Calculations on a neutral K-on-Rb antisite in RbKTl2Cl4 (P2/m) (32-atom cell, from the pure elements) with vdW-DF3-opt2 (remark: doubtful: it includes the strain energy of another functional's geometry) yield a formation energy of 0.02 eV.

With HISS, we obtain for MnFe2F8 (I-42m) (remark: not the ground state) a net magnetic moment of 1.36 μB per atom.

Calculations on the MgCdSTe(11-20) surface (R3m) (film thickness 10.8 Å) with AM05 yield an ionization potential of 5.16 eV.

With HSE, we obtain for a neutral H interstitial in W3Mo5 (P4mm) (32-atom cell, W-rich) (remark: doubtful: it includes the strain energy of another functional's geometry) a formation energy of 0.58 eV.